DFT results

At the r²SCAN+rVV10 level, a zero-bias junction of FE ZrO$_2$(001) (Pca2_1) with O-terminated IrO$_2$(100) on both sides (8 cation planes thick, rutile IrO2 strained to fit the film, single domain, polarization counted from cubic fluorite, polarized from bottom to top, with one O moved from the film's outermost layer into the electrode at the top interface, one per 80 Å², neutral cell) (remark: not checked against measurements; an electrode reconstructed; the film didn't stay uniform, so its phase and any polarization are only the starting ones) shows a relaxed vacancy–Zr nearest-neighbor distance of 2.00 Å, a relaxed vacancy–O nearest-neighbor distance of 2.03 Å, a relaxed vacancy–Ir nearest-neighbor distance of 1.56 Å, a distance from the moved O to the nearest O (after relaxation) of 1.36 Å and a nearest Ir distance from the moved O, relaxed geometry of 1.84 Å.